A surface Ru atom (bonded to 9 Ru, and to 2 C and Cr of the adsorbate; 0.1 Å above the adsorbate-free surface's top heavy atom; one of 2 alike) beside reacted Cr(CO)6 (split into C4CrO4 (on Ru) and 2 × CO (on Ru)) on bare Ru(0001) (coverage 0.99 per nm²) was studied in RPBE ΔSCF on r2SCAN+rVV10 geometries (remark: its lab check passed, but had no case like this; other products may be lower), where its Ru 3d5/2 BE (vs. E_F, one-point calibration to experiment) equals 279.74 eV and its XPS chemical shift of Ru 3d5/2 from the substrate component equals -0.25 eV.